Computed values

PBEsol gives hexagonal TaNbP₂ (space group P6̄m2) a N(E) within ~0.4 eV of EF of 0.233 states/eV per atom.

PW91 gives rhombohedral Hf₆TaC₇ (space group R3̄m) a N(E) within ~0.4 eV of EF of 0.191 states/eV per atom.

GFN1-xTB (tight binding) predicts that trigonal SnPt₃SSe₇ (space group P3m1) (+1.6% biaxial strain in the (0001) plane) has a N(E) within ~0.4 eV of EF of 0.421 states/eV per atom, an energy relative to the unstrained structure of 1.550 meV atom⁻¹ and an average in-plane normal stress (+ tensile, − compressive) of 0.962 GPa.

LDA gives V3PtZn8 (space group P4/mmm) (remark: not the ground state) a N(E) within ~0.4 eV of EF of 0.698 states/eV per atom and a maximum site-projected spin moment of 0.000 μ_B.

PBEsol gives orthorhombic GeWO₅ (space group Pmma) (remark: doubtful) a N(E) within ~0.4 eV of EF of 0.159 states/eV per atom.

PBEsol gives LaSi2 (space group P4132) a N(E) within ~0.4 eV of EF of 0.689 states/eV per atom.

PBEsol predicts that orthorhombic Nb₃TaO₈ (space group Cmmm) (on the lattice of Nb3VO8) has a N(E) within ~0.4 eV of EF of 0.482 states/eV per atom.

PBEsol predicts that orthorhombic Li₂CoNiO₄ (space group Imma) (started as Imma (form 1)) has a N(E) within ~0.4 eV of EF of 0.300 states/eV per atom, a spin polarisation in the vicinity of the Fermi level of 66.47 % and a maximum site-projected spin moment of 0.794 μ_B.

optB88-vdW gives spinel CoFe₂O₄ a N(E) within ~0.4 eV of EF of 0.941 states/eV per atom, a spin polarisation in the vicinity of the Fermi level of -15.64 % and a maximum site-projected spin moment of 3.337 μ_B.

LDA gives orthorhombic NbWMo₂S₈ (space group Pmm2) (at 3 GPa) (remark: doubtful) a N(E) within ~0.4 eV of EF of 0.238 states/eV per atom.

PBE+D3(BJ) predicts that Mo3ReS6Se2 (space group P-6m2) (+0.5% uniaxial strain along [1-100]) has a N(E) within ~0.4 eV of EF of 0.243 states/eV per atom, a spin polarisation in the vicinity of the Fermi level of 17.88 %, a maximum site-projected spin moment of 0.304 μ_B, an energy relative to the unstrained structure of 0.194 meV atom⁻¹ and a uniaxial tensile stress (negative in compression) of 0.723 GPa.

PBE gives orthorhombic HfTiV₂O₈ (space group Cmm2) (+2.4% uniaxial strain along [100]) a N(E) within ~0.4 eV of EF of 0.381 states/eV per atom, a maximum site-projected spin moment of 1.075 μ_B, an energy relative to the unstrained structure of 6.111 meV atom⁻¹ and a uniaxial tensile stress (negative in compression) of 7.348 GPa.

WC predicts that orthorhombic Hf₄Ti₄Si₅ (space group Cmmm) (+1.5% biaxial strain in the (001) plane) has a N(E) within ~0.4 eV of EF of 0.904 states/eV per atom.

rSCAN gives orthorhombic Na₉Ga₄ (space group Cmcm) a N(E) within ~0.4 eV of EF of 0.381 states/eV per atom.

PBEsol predicts that orthorhombic Pt₂Ge₃ (space group Pnma) (+2.4% uniaxial strain along [001]) has a N(E) within ~0.4 eV of EF of 0.254 states/eV per atom, an energy relative to the unstrained structure of 4.858 meV atom⁻¹ and a uniaxial tensile stress (negative in compression) of 4.008 GPa.

PBE predicts that monoclinic Hf₂WVO₈ (space group C2/m) (-3% biaxial strain in the (001) plane, other dimensions held) has a N(E) within ~0.4 eV of EF of 0.438 states/eV per atom, a spin polarisation in the vicinity of the Fermi level of 63.02 %, a maximum site-projected spin moment of 1.962 μ_B, an energy relative to the unstrained structure of 33.19 meV atom⁻¹ and an average in-plane normal stress (+ tensile, − compressive) of -14.78 GPa.

PBE gives Mo3IrO8 (space group R-3) (-1.6% biaxial strain in the (0001) plane) a N(E) within ~0.4 eV of EF of 0.364 states/eV per atom, a spin polarisation in the vicinity of the Fermi level of 41.21 %, a maximum site-projected spin moment of 0.886 μ_B, an energy relative to the unstrained structure of 8.784 meV atom⁻¹ and an average in-plane normal stress (+ tensile, − compressive) of -8.683 GPa.

PBEsol gives PdNi6Cu2Sn3 (space group P-3m1) (-4.5% biaxial strain in the (0001) plane, other dimensions held) a N(E) within ~0.4 eV of EF of 0.496 states/eV per atom, an energy relative to the unstrained structure of 80.91 meV atom⁻¹ and an average in-plane normal stress (+ tensile, − compressive) of -24.88 GPa.

GFN1-xTB (tight binding) gives trigonal TaNb₃S₄Se₄ (space group P3m1) a N(E) within ~0.4 eV of EF of 0.985 states/eV per atom.

rev-vdW-DF2 predicts that orthorhombic MoTeO₆ (space group Pmn2₁) (+2% biaxial strain in the (010) plane) (remark: doubtful) has a N(E) within ~0.4 eV of EF of 0.181 states/eV per atom.

PBEsol gives Sr3Ru2O5Br2 (space group I4/mmm) (+3% biaxial strain in the (001) plane, other dimensions held) a N(E) within ~0.4 eV of EF of 0.659 states/eV per atom, an energy relative to the unstrained structure of 13.70 meV atom⁻¹ and an average in-plane normal stress (+ tensile, − compressive) of 4.037 GPa.

LDA predicts that trigonal SnSi₃C₂Ge₂ (space group P3m1) (-1% biaxial strain in the (0001) plane) has a N(E) within ~0.4 eV of EF of 0.144 states/eV per atom, an energy relative to the unstrained structure of 2.630 meV atom⁻¹ and an average in-plane normal stress (+ tensile, − compressive) of -2.460 GPa.

r2SCAN+rVV10 gives ReMoS4 (space group P-3m1) a N(E) within ~0.4 eV of EF of 0.440 states/eV per atom.

BLYP predicts that WMoCrN3 (space group R32) has a N(E) within ~0.4 eV of EF of 0.592 states/eV per atom, a spin polarisation in the vicinity of the Fermi level of 25.08 % and a maximum site-projected spin moment of 1.761 μ_B.